When CdPt3O6 in Cmmm is calculated with DFT-HSE06, the volume is 11.6 A^3/atom. We ran r2SCAN+D4 on trigonal Bi2O2Te in P-3m1, #164 and found that its calculated density is 9.18 g/cm3 and its energy relative to competing phases is 114 meV/atom. We ran r2SCAN+rVV10 on cubic MgZrNiCd in F-43m, #216 and found that its magnetization M is 0.00 μ_B/atom. When rhombohedral Cu2Cr5Se8 in R-3m, #166 is calculated with r2SCAN+rVV10, the calculated density is 5.85 g/cm3, the cohesive energy of the solid is 3.93 eV/atom and the density of states at the Fermi energy is 0.192 per eV per atom. We ran r2SCAN+rVV10 on monoclinic NaCuBe2O4 in C2/m, #12 and found that its enthalpy of formation is -1.94 eV/atom. When tetragonal Ba2PdO2I2 in I4/mmm, #139 is calculated with r2SCAN+rVV10, the enthalpy of formation is -1.92 eV/atom. When monoclinic AgRuF7 in C2/m, #12 is calculated with DFT-r2SCAN, the calculated density is 3.55 g/cm3, the energy relative to competing phases is 30 meV/atom and the cohesive energy of the solid is 3.43 eV/atom. When rhombohedral Rb3MoCl6 in R-3, #148 is calculated with r2SCAN+U, the volume is 32.6 A^3/atom. When Na2HfO3 in C2/c is calculated with DFT-r2SCAN, the calculated density is 6.17 g/cm3, the energy relative to competing phases is -100 meV/atom and the cohesive energy of the solid is 5.69 eV/atom. We ran DFT-r2SCAN on tetragonal CdZnTe2 in I-42d, #122 and found that its calculated density is 5.67 g/cm3, its energy relative to competing phases is 4 meV/atom and its cohesive energy of the solid is 2.33 eV/atom. When LaCrO4F in Pnma is calculated with BEEF-vdW, the enthalpy of formation is -2.78 eV/atom. We ran DFT-r2SCAN on orthorhombic SrHgO2 in Pnnm, #58 and found that its enthalpy of formation is -1.78 eV/atom.